1. anti-CdI2-type ditantalum carbide, -1.5% biaxial strain parallel to (11-20): r2SCAN electronic density of states near the Fermi level (within about 0.2 eV) 0.230 states/eV per atom, energy relative to the unstrained structure 11.45 meV atom⁻¹, half-trace of the in-plane stress tensor (compression negative) -8.867 GPa
2. Ag₅Pt₃ (Cmmm), +4.5% shear deformation between [100] and [010]: r²SCAN+SOC electronic density of states near the Fermi level (within about 0.2 eV) 0.467 states/eV per atom
3. Ta2In2C (R-3m), on the lattice of Zr2In2C: PBEsol electronic density of states near the Fermi level (within about 0.2 eV) 0.410 states/eV per atom
4. AlMoO₂ (R-3m), at a pressure of 8 GPa: HSE06 electronic density of states near the Fermi level (within about 0.2 eV) 0.175 states/eV per atom, ⟨v_F⟩ 9.005 10⁵ m/s
5. Pb (Im-3m), +1% uniaxial strain along [001]: PBEsol electronic density of states near the Fermi level (within about 0.2 eV) 0.571 states/eV per atom, ⟨v_F⟩ 13.52 10⁵ m/s, energy relative to the unstrained structure -0.503 meV atom⁻¹, uniaxial stress (tension positive) -0.371 GPa
6. PbCa2NP (P4/mmm): LDA (VWN) electronic density of states near the Fermi level (within about 0.2 eV) 0.232 states/eV per atom
7. IrCo₃TaW (R3m): HSE06 electronic density of states near the Fermi level (within about 0.2 eV) 0.514 states/eV per atom
8. CuRh₂Zr (I4/mmm): PBEsol electronic density of states near the Fermi level (within about 0.2 eV) 0.915 states/eV per atom, ⟨v_F⟩ 2.579 10⁵ m/s
9. Zn₂Ru₂LaC (P4/mmm): optB88-vdW electronic density of states near the Fermi level (within about 0.2 eV) 0.512 states/eV per atom
10. GaZnTi₂ (P4/mmm): rSCAN electronic density of states near the Fermi level (within about 0.2 eV) 0.844 states/eV per atom, ⟨v_F⟩ 2.690 10⁵ m/s
11. ZrNbSe₂Te₂ (Cm): HSE06+D3(BJ) electronic density of states near the Fermi level (within about 0.2 eV) 0.320 states/eV per atom
12. bismuth(I) iodide (Pm-3m): LDA electronic density of states near the Fermi level (within about 0.2 eV) 0.777 states/eV per atom, ⟨v_F⟩ 8.144 10⁵ m/s, ΔE relative to C2/m 383.2 meV atom⁻¹
13. AsTe (Fm-3m), +1.2% shear deformation between [001] and [110]: r2SCAN electronic density of states near the Fermi level (within about 0.2 eV) 0.480 states/eV per atom, ⟨v_F⟩ 15.93 10⁵ m/s
14. B20 AlPt (P2₁3): HSE06 electronic density of states near the Fermi level (within about 0.2 eV) 0.155 states/eV per atom
15. LuIn4 (P21/m): HSEsol electronic density of states near the Fermi level (within about 0.2 eV) 0.384 states/eV per atom
16. TiNb₂N₃ (Immm), (100) biaxial strain, ε_∥ = +3%, ε_⊥ = 0: r2SCAN electronic density of states near the Fermi level (within about 0.2 eV) 0.445 states/eV per atom, energy relative to the unstrained structure 39.53 meV atom⁻¹, half-trace of the in-plane stress tensor (compression negative) 19.01 GPa
17. RhAgCuAl5 (P3m1): HSE06 electronic density of states near the Fermi level (within about 0.2 eV) 0.242 states/eV per atom
18. ordered Zr₀.₂₅Hf₀.₇₅N (Cmmm), in the ZrTi₃N₄ lattice: revTPSS electronic density of states near the Fermi level (within about 0.2 eV) 0.250 states/eV per atom
19. NiPd₆Co₂ (Fmmm), +1.5% biaxial strain parallel to (001): GAM electronic density of states near the Fermi level (within about 0.2 eV) 1.194 states/eV per atom, spin polarization around the Fermi energy -76.52 %, maximum spin magnetic moment on a single atom 2.203 μB
20. Au₂Pd (C2/m): TM electronic density of states near the Fermi level (within about 0.2 eV) 0.361 states/eV per atom
21. Cr2Pd3Pt5 (Pm), spins alternating (001) planes: PBEsol+SOC electronic density of states near the Fermi level (within about 0.2 eV) 1.212 states/eV per atom, maximum spin magnetic moment on a single atom 2.665 μB, maximum on-site orbital magnetic moment (absolute value) 0.111 μB
22. Ru₂LaSrGe₂ (P4mm), +4.5% shear deformation between [100] and [001]: r2SCAN electronic density of states near the Fermi level (within about 0.2 eV) 0.686 states/eV per atom, energy relative to the unstrained structure 3.552 meV atom⁻¹, shear component of the stress tensor 1.094 GPa
23. Al₄CuCo₃ (P4/mmm): r2SCAN electronic density of states near the Fermi level (within about 0.2 eV) 0.354 states/eV per atom
24. Rh₅Hf (Cmmm), at a pressure of 8 GPa: PBEsol electronic density of states near the Fermi level (within about 0.2 eV) 1.078 states/eV per atom